DFT results

Formula & Symmetry & Case & Theory & Remark & Result \\
\hline
CuPtFe & Imm2, no. 44 & - & GGA-PBEsol & - & electronic DOS in a window of about ±0.2 eV centered on the Fermi energy 0.583 states/eV per atom; mean carrier speed at the Fermi energy 4.480 10⁵ m/s; spin polarization near the Fermi level -44.22 %; largest on-site spin moment 2.902 μB \\
LaKS2 & R-3m, no. 166 & (11-20) facet, 6.4 Å slab & HSE12s & - & EA 1.98 eV \\
Sr2Pt2Pd2P3 & I-4m2 & (100) surface, 8.3 Å film & PET-MAD-S 1.6 (machine-learned potential) & - & γ_surf 1.20 J m⁻² \\
ordered Sc0.75In0.25N & Pmmn, no. 59 & (0 1 0) facet, 11.3 Å slab & HSE12 & doubtful: it includes the strain energy of another functional's geometry & γ_surf 1.21 J m⁻² \\